Calculated properties

Within rev-vdW-DF2, the band of the rock of CH3 bonded to C (mixed with the C-C stretch of CH2 bonded to C and Si; skeletal bend at Si bonded to C and three O; the lower in wavenumber of 2 such; one mode per cell) at the reacting site after the step O-H* + Si(nPr)(OMe)3 → O-Si(nPr)(OMe)2* + MeOH on a-SiO2 surface at a coverage of 4.1 OH/nm² (supercell cross-section 1.5 nm²) (remark: such values missed their lab check in r2SCAN+rVV10; one small patch, and a learned potential made the glass; the product may have lower forms) is found to have a harmonic wavenumber of 886 cm-1.
Within r²SCAN ΔSCF, a Ga atom (neighbours O at 1.90, 1.91, 1.94, 1.97 and 1.99 Å; nearest metal Ga at 2.81 Å) in a-InGaZnO4 (cooling rate 3 K/ps) (defect-free, melt-quenched sample 8) (remark: not checked against measurements; a learned potential made the glass) is found to have a core-level Ga 2p binding-energy shift (relative to its element's mean in the defect-free film) of -0.12 eV.
the formation of [NbO(NH2OH)(OH)3(H2O)] and H2O from [NbO(OH)3(H2O)2] and NH2OH in aqueous solution (ligand, in any protonation state: hydroxylamine) was studied in LC-ωPBE-D3(BJ)/SMD//B3LYP-D4 with no outer waters (remark: not checked against measurements, and ωB97M-V/SMD's mean absolute error on binding constants is 8.1 log units), where its log10 of the equilibrium constant at 25 °C equals 3.6.
the H + Ta system (two neutral atoms in free space) (lowest-energy state found, with respect to the isolated atoms) was studied in scalar-relativistic Hartree-Fock (remark: not checked against measurements), where its interaction energy (0.3 Å apart) equals 491.3 eV, its interaction energy (0.35 Å apart) equals 336.7 eV and its interaction energy (0.4 Å apart) equals 239.3 eV.
Within r²SCAN+rVV10//rev-vdW-DF2, the surface reaction CH2C* → CHC* + H* on the Al-terminated γ-TiAl(110) surface (remark: the same calculation in rev-vdW-DF2 missed its lab check; the slab's lower magnetic state isn't used) is found to have an activation barrier from the adsorbed reactant of 0.53 eV.
Within transition-state theory on rev-vdW-DF2//r²SCAN+rVV10, the reaction O-H* + Ru(tmm)(CO)3 → O-Ru(CO)3(tmm·H)* (Ru(tmm)(CO)3 = tricarbonyl(trimethylenemethane)ruthenium) at a full inhibitor layer of bis(dimethylamino)dimethylsilane (bound by SiMe2(NMe2)2 + H* → SiC4H12N* + C2H7N; 1.9 per nm²), less one molecule per cell, on amorphous RuO2 film on Ru(0001) bearing 3.8 OH/nm² (model of the native oxide on Ru) (1.57 nm² slab cell, gas phase at 10 Pa) (remark: not checked against measurements; from a constrained structure, not a true saddle; its electronic state is in doubt; one patch of a glass that a learned potential made; the true top may be higher; with estimated vibrations) is found to have a Arrhenius activation energy of the reaction from the adsorbed state (250 °C) of 0.85 eV, a log10 of the rate constant of the reaction from the adsorbed state in s⁻¹ (250 °C) of 4.2 and a log10 of the forward rate per site in s⁻¹, ignoring the reverse reaction (250 °C) of -3.7.
Within ωB97M-V with measured sublimation enthalpies, the reaction MoHCp(CO)3(g) + 5 H2O(g) → Mo(s) + 8 CO(g) + 8 H2(g) (remark: this method missed its lab check) is found to have a reaction enthalpy at 298 K of 6.63 eV.
Within HSE06 hybrid DFT, orthorhombic Ge1 Pt1 Zr1 (Pnma) (r²SCAN geometry, b < a < c setting) (remark: its Fermi surface is small, so slight doping could change this greatly) is found to have a ballistic conductance per area (across the (111) plane) of 0.0450 ×10¹⁵ S/m².